{"formula": "Cu2AgSbS4", "sg": "Pmn2_1", "xc": "optB86b-vdW", "calculated density [g/cm³]": 4.81, "signed distance to the hull of all other phases (positive above) [meV atom⁻¹]": 43}
{"formula": "Ba3P6O6N8", "sg": "P-3", "xc": "HSE06", "ΔHf [eV per atom]": -1.69}
{"formula": "Y5Te4I", "sg": "I4/m", "xc": "r2SCAN+rVV10", "B0 [GPa]": 59}
{"formula": "In4SrLi", "sg": "Cmcm", "xc": "r2SCAN", "magnetic moment per atom [μB/atom]": 0.00}
{"formula": "CdAuPr", "sg": "P-62m", "xc": "r2SCAN", "ΔHf [eV per atom]": -0.71}
{"formula": "Mg5CaSb4", "sg": "P-3m1", "xc": "r2SCAN+rVV10", "ΔHf [eV per atom]": -0.68}
{"formula": "WRh2O6", "sg": "P4_2/mnm", "case": "temperature: 300", "xc": "HSE06", "BTE-predicted c-direction phonon thermal conductivity κph at 300 K in HSE06 [W m-1 K-1]": 16.20}
{"formula": "InCd2LiS4", "sg": "Cm", "xc": "r2SCAN+rVV10", "calculated density [g/cm³]": 4.14, "signed distance to the hull of all other phases (positive above) [meV atom⁻¹]": 21, "cohesive energy of the solid [eV per atom]": 3.33}
{"formula": "CdNdKTe3", "sg": "Cmcm", "xc": "r2SCAN", "calculated density [g/cm³]": 5.16, "signed distance to the hull of all other phases (positive above) [meV atom⁻¹]": 24}
{"formula": "Al3IrY3Ge2", "sg": "P-62m", "xc": "r2SCAN", "calculated density [g/cm³]": 6.42, "signed distance to the hull of all other phases (positive above) [meV atom⁻¹]": -16, "cohesive energy of the solid [eV per atom]": 5.21, "D(EF) [per eV per atom]": 0.24}
{"formula": "LuYO4", "sg": "Cm", "xc": "the Bethe-Salpeter equation for an X-ray absorption spectrum (on r2SCAN's bands)", "remark": "at one of O's 4 sites", "BSE absorption cross-section at the first O K-edge peak [Mb]": 1.90}
{"formula": "Bi2AuNi", "sg": "P-3m1", "xc": "LDA", "B0 [GPa]": 105}
{"formula": "InSe", "sg": "R3m", "xc": "r2SCAN", "r2SCAN electron-phonon coupling constant λ at a doping of 0.1 holes per atom": 0.38, "logarithmic average frequency of the Eliashberg function α²F(ω) from r2SCAN with 0.1 doped holes per atom [meV]": 8.2, "r2SCAN superconducting transition temperature from anisotropic theory with 0.1 holes per atom [K]": 0.3, "superconducting critical temperature Tc at a hole concentration of 0.1 per atom in r2SCAN [K]": 0.2}
{"formula": "BiSc3S6", "sg": "P21/m", "xc": "r2SCAN+rVV10", "B0 [GPa]": 79}
{"formula": "SrP", "sg": "P-62m", "xc": "HSE06+D3", "ΔHf [eV per atom]": -1.25}
{"formula": "Ti3PbN2", "sg": "P6_3/mmc", "xc": "r2SCAN", "magnetic moment per atom [μB/atom]": 0.00}